DFT results

We ran WC on Ba2Sr2Se3Te in Pmmm (remark: doubtful: it includes the strain energy of another functional's geometry) and found that its ΔE_mix vs. Pmmm Ba4Se3Te and Pmmm Sr4Se3Te is 31.74 meV atom⁻¹.